Computed values

Pb6Se5Te [No. 12], (010) facet, thickness t = 19.6 Å by HISS → electron affinity 4.04 eV
Pb2SnSTe2 [No. 164], (11-20) facet, thickness t = 4.4 Å by PBEsol → electron affinity 3.45 eV
CdHg2S3 [No. 9], (010) facet, thickness t = 18.6 Å by HLE16 → electron affinity 5.70 eV
ordered HgSe0.5Te0.5 [No. 115], (100) facet, thickness t = 15.7 Å by LDA → electron affinity 5.02 eV
MgAg2SiTe4 [I-42m], (100) surface, 6.3 Å film by PBEsol (remark: doubtful: the cells may differ in a second way, such as a distortion that only some of them made, so their differences needn't come from the stated change) → electron affinity 3.61 eV
Ag2HgGeSe4 [No. 121], (100) facet, thickness t = 5.9 Å by vdW-DF-C09 → electron affinity 4.33 eV
AgBS2 [No. 4], (100) facet, thickness t = 13.0 Å by PBEsol → electron affinity 4.29 eV
BaSnF6 [No. 225], (001) facet, thickness t = 9.1 Å by r2SCAN → electron affinity 2.99 eV
Pb3SSeTe [No. 12], (100) facet, thickness t = 13.0 Å by optB86b-vdW → electron affinity 3.92 eV
LiTlSe2 [I-42d], (110) surface, 10.5 Å film by WC → electron affinity 4.66 eV
ordered Sc0.8Ga0.2N [No. 71], (010) facet, thickness t = 6.7 Å by PBEsol → electron affinity 3.35 eV
BeCd2ZnS4 [No. 160], (11-20) facet, thickness t = 7.7 Å by r2SCAN → electron affinity 3.79 eV